Calculated properties

formula & symmetry & system & functional & remark & result & observed \\
\hline
In₃P₂N & P3m1 & - & B3PW91 & doubtful: the run may have ended in a false, metastable or unconverged electronic or spin state & calculated Eg^dir 0.319 eV & - \\
IrPt₅Ni₃ & P31m & - & DFT (LDA) & - & average DOS within approximately ±0.2 eV of the Fermi level 1.861 states/eV per atom; spin polarization near the Fermi level -23.24 % & - \\
Ga₃Al₃B₂P₈ & R3m & - & DFT (PBEsol) & - & hole conductivity effective mass (directional harmonic mean) 0.333 m₀; G_VRH 55.09 GPa; E_VRH 138.7 GPa; C11 167.6 GPa; C12 55.64 GPa & - \\
Al₆AsN₅ & P31m & - & optB86b-vdW & - & calculated energy band gap 2.93 eV & - \\
ZnPdCuSn & I4̄m2 & - & DFT (LDA) & - & E_f -0.24 eV/atom & - \\
Zn₆S₂TeSe₃ & P1 & +0.75% [001] uniaxial strain & DFT (r2SCAN) & - & static relative permittivity 9.6 & - \\
ordered Cs₀.₂₅Li₀.₇₅Cl & Cmmm & - & DFT (r2SCAN) & - & orientationally averaged electronic relative permittivity εr,∞ 2.684; orientationally averaged refractive index in the long-wavelength limit 1.638 & - \\
Ru₆ZnSi & P4/mmm & same cell size and shape as Fe₆ZnSi & hybrid DFT (HSE06) & - & average DOS within approximately ±0.2 eV of the Fermi level 0.569 states/eV per atom & - \\
Pb₂SnBr₆ & R3̄m & - & rev-vdW-DF2 & - & E_f -1.10 eV/atom & - \\
Hf₃BC₃ & P4/mmm & - & BLYP & - & calculated energy band gap 0.00 eV & - \\
delafossite copper aluminum dioxide & R3̄m & - & DFT (r2SCAN) & - & cell length a 2.843 Å; c-axis lattice parameter 16.97 Å; crystal density 5.137 g/cm^3; ⟨dNN⟩ 1.875 Å; mean separation ⟨d⟩ between aluminum and its 6 closest neighbors 1.903 Å & a = 2.852, c = 16.83 Å (delafossite, powder X-ray diffraction), density = 5.06 g/cm³ (delafossite) \\
ordered Sn₀.₂₅Si₀.₇₅ & P3̄m1 & pressure: 1.5 GPa & PET-OMat-S (machine-learned potential) & - & average volume per atom 23.4 A^3/atom & - \\
Zr₃PtAl₃Si₂ & P6̄2m & - & hybrid DFT (HSE06) & without LO-TO splitting & top zone-centre optical mode 374 cm-1 & - \\
ordered In₀.₅Ga₀.₅S & I4/mcm & - & SCAN & doubtful: it includes the strain energy of another functional's geometry & E_f -0.64 eV/atom & - \\
Sr₂CaZn₃ & P4/mmm & - & DFT (PBEsol) & - & average volume per atom 26.4 A^3/atom & - \\
KNaSnF₆ & P312 & - & DFT (PBEsol) & - & static relative permittivity 4.7 & - \\
MgCaTe₂ & P4/mmm & - & DFT (PBEsol) & doubtful & wavenumber of the lowest-lying optical phonon at the Brillouin zone centre (negative if imaginary) 45.57 cm-1 & - \\
Si4Ge3Sn & Cm & -2% biaxial strain in the (001) plane & HSEsol & doubtful & calculated energy band gap 0.23 eV & - \\
L12 Ag₃In & - & +1% strain along [111], no Poisson relaxation & WC & - & wavenumber of the lowest-lying optical phonon at the Brillouin zone centre (negative if imaginary) 96.11 cm-1 & - \\
Sc₅AgS₈ & F4̄3m & - & DFT (r2SCAN) & - & hole conductivity effective mass (directional harmonic mean) 0.886 m₀ & - \\
GaAlAsN & Pmc2₁ & - & DFT (PBEsol) & without LO-TO splitting & top zone-centre optical mode 551 cm-1 & - \\
CoNiAl5 & Cm & - & DFT (PBEsol) & - & Debye temperature ΘD from the average sound velocity 418.4 K & - \\
fluorite-type PtGa2 & Fm-3m & +2% uniaxial strain along [001] & DFT (r2SCAN) & - & average DOS within approximately ±0.2 eV of the Fermi level 0.355 states/eV per atom; average Fermi velocity 11.22 10⁵ m/s; ħω_p (directional average) 8.491 eV; Drude ħω_p (ab-plane component) 8.338 eV; unscreened plasma frequency along c 8.789 eV; direction-averaged resistivity scaling figure of merit (ρ0λ) 8.111 10⁻¹⁶ Ω m² & - \\
ZnAl₂SnN₄ & I4̄ & - & TM & - & hole conductivity effective mass (directional harmonic mean) 0.545 m₀ & - \\
Cs₂SrGe₂Se₂S₂ & C2/m & - & DD-PBE0 & - & calculated Eg^dir 1.722 eV & - \\
K2NaAgF6 & Fm-3m & on the lattice of K2NaCuF6 & SevenNet-0 (machine-learned potential) & - & wavenumber of the lowest-lying optical phonon at the Brillouin zone centre (negative if imaginary) -82.83 cm-1 & - \\
WMo3N4 & P3m1 & - & PET-OMat-S (machine-learned potential) & - & wavenumber of the lowest-lying optical phonon at the Brillouin zone centre (negative if imaginary) 48.69 cm-1 & - \\
IrCo₇ & Fm3̄m & - & PBEsol+DMFT & - & largest long-lived d-shell local moment in the paramagnetic state 0.983 μ_B; maximum equal-time d-shell moment 1.688 μ_B; effective mass enhancement 2.210 & - \\
LuCoPO & P4/nmm & +0.75% biaxial strain in the (001) plane & DFT (r2SCAN) & - & strain perpendicular to the (001) plane -0.723 % & - \\
KYIn2I2Cl4 & P1 & - & PET-OMAD-S (machine-learned potential) & - & E_f -1.48 eV/atom & - \\
FrCs₃Br₄ & Cmmm & - & hybrid DFT (HSE06) & - & wavenumber of the lowest-lying optical phonon at the Brillouin zone centre (negative if imaginary) 24.52 cm-1 & - \\
cubic strontium dichloride & - & -3% equibiaxial strain in (001) & optB88-vdW & - & strain energy 13.82 meV atom⁻¹; mean in-plane stress (negative in compression) -2.697 GPa & - \\